First-principles data

amorphous HfO2 with 6.7 OH per nm², reaction O-H* + Mo(NtBu)2(NMe2)2 → O-Mo(NtBu)(NHtBu)(NMe2)2* (Mo(NtBu)2(NMe2)2 = bis(tert-butylimido)bis(dimethylamido)molybdenum), 2.39 nm² cell, gas at 10 Pa
functional: transition-state theory on optB88-vdW//r²SCAN+rVV10
remark: r2SCAN+rVV10 missed its lab check on sticking probabilities; one patch of a glass that a learned potential made; the product can fall back, so it assumes a further step that takes 1 s; with estimated vibrations
log10(net TOF / s⁻¹) at 150 °C, without competing reactions: 4.1
log10(net TOF / s⁻¹) at 250 °C, without competing reactions: 0.5
log10(net TOF / s⁻¹) at 350 °C, without competing reactions: -2.8
log10(net TOF / s⁻¹) at 450 °C, without competing reactions: -5.1